Computed values

mTASK predicts that CaCu2HfS4 (space group I222) (under 3 GPa pressure) has a median optical excitation energy of 5.507 eV.

DFT (PBEsol) gives Ba4O2SeTe (space group Amm2) a median optical excitation energy of 5.267 eV.

DFT (r2SCAN) predicts that CaSiF6 (space group R-3) (-1% uniaxial strain along [0001]) (remark: doubtful: it relaxed to a cell whose proportions differ from the given one's by over 8%) has a median optical excitation energy of 18.28 eV, an energy difference ΔE with respect to the unstrained lattice of 0.009 meV atom⁻¹ and a stress along the uniaxial loading direction (positive for tension) of -0.364 GPa.

revTPSS predicts that As2BIn4P3 (space group Imm2) has a median optical excitation energy of 3.595 eV.

mBJ predicts that beta-HgS (+3.6% [110] uniaxial strain) has a median optical excitation energy of 4.300 eV.

GW (G₀W₀@r2SCAN) predicts that FeLa3O6 (space group Cmc2_1) has a median optical excitation energy of 10.84 eV.

DFT (r2SCAN) predicts that Cu2MgSSiTe3 (space group Pc) has a median optical excitation energy of 4.503 eV.

DFT (PBEsol) gives Mg2S4Si (space group P-3m1) a median optical excitation energy of 6.723 eV.

DFT (r2SCAN) predicts that ordered Ba0.5Sr0.5O2 (space group C2/m) (under 12 GPa pressure) has a median optical excitation energy of 11.00 eV.

SOGGA predicts that stannite Cu2GeS4Zn (+1.5% shear, axes [001] and [100]) has a median optical excitation energy of 4.276 eV.

AM05 gives Ni2In-type F2Sr (space group P6_3/mmc) a median optical excitation energy of 12.99 eV.

TASK gives Al6As3In2Sb5 (space group P3m1) (under biaxial strain of -1.5% in the (0001) plane, other dimensions fixed) a median optical excitation energy of 4.980 eV.

DFT (PBEsol) gives AgCu3Si2Te8Zn2 (space group C2) a median optical excitation energy of 3.032 eV.

TM predicts that GaLiPtTi (space group F-43m) has a median optical excitation energy of 2.544 eV.

DFT (r2SCAN) gives Ag2CaS4Si (space group Pmn2_1) (+1.5% (001) biaxial strain) a median optical excitation energy of 6.296 eV, an energy difference ΔE with respect to the unstrained lattice of 2.188 meV atom⁻¹ and a half-trace of the in-plane stress tensor (compression negative) of 1.052 GPa.

rev-vdW-DF2 gives HfZr2S4Se2 (space group P-3m1) a median optical excitation energy of 2.799 eV and a m_h* (harmonic average over directions) of 0.304 m_e.

DFT (r2SCAN) predicts that cubic double perovskite AlO6Sr2Ta (+2% [110] uniaxial strain) has a median optical excitation energy of 9.640 eV, an energy difference ΔE with respect to the unstrained lattice of 4.161 meV atom⁻¹ and a stress along the uniaxial loading direction (positive for tension) of 5.816 GPa.

DFT (r2SCAN) gives CuIn2NaSe4 (space group Fmm2) a median optical excitation energy of 4.285 eV.

rev-vdW-DF2 gives HgBrI (space group Cmc21) a median optical excitation energy of 4.960 eV.

DFT (r2SCAN) gives Ga4MgO8Zn (space group Amm2) a median optical excitation energy of 10.30 eV.

GAM gives H6N4NiO4 (space group C2/m) (under 2 GPa pressure) a median optical excitation energy of 5.120 eV.

r2SCAN+rVV10 gives ordered Sn0.5Ge0.5O (space group Pc) a median optical excitation energy of 5.006 eV.

mBEEF gives HP-clinoenstatite MgO3Si (-1% (100) biaxial strain) a median optical excitation energy of 14.06 eV.

DFT (r2SCAN) predicts that PbHg2Zn3Se6 (space group Pmm2) (on the lattice of CdHg2Zn3Se6) has a median optical excitation energy of 4.610 eV.

HSE06+D3(BJ) predicts that ordered HgSe0.75S0.25 (space group Cc) has a median optical excitation energy of 4.936 eV.

v2-sregTM predicts that orthorhombic N2SiZn (space group Pna2_1) (+5.4% shear, axes [100] and [010]) has a median optical excitation energy of 8.747 eV.

DFT (PBEsol) gives orthorhombic perovskite BiInO3 (space group Pna2_1) (+1.5% (100) biaxial strain) a median optical excitation energy of 5.629 eV, an energy difference ΔE with respect to the unstrained lattice of 1.932 meV atom⁻¹ and a half-trace of the in-plane stress tensor (compression negative) of 1.690 GPa.

DFT (PBEsol) predicts that CdF3Na (space group Pm-3m) has a median optical excitation energy of 10.48 eV, a ν_VRH of 0.367, a polycrystalline P-wave velocity of 4.809 km s⁻¹, an aggregate shear-wave velocity V_S of 2.201 km s⁻¹ and a θ_D from elastic constants of 289.1 K.

DFT (PBEsol) predicts that Li3N (space group Cmcm) has a median optical excitation energy of 4.856 eV and a structural energy difference relative to the Pm-3m form of -11.42 meV atom⁻¹.

v2-sregTM predicts that Ge2SSn2Te3 (space group P4mm) has a median optical excitation energy of 1.518 eV.

DFT (r2SCAN) predicts that Cl4I2Na2Sn (space group I4/mmm) has a median optical excitation energy of 7.869 eV.

HSE06+BSE predicts that AlGaIn2N4 (space group Amm2) (-0.5% [100] uniaxial strain) has a median optical excitation energy of 6.195 eV.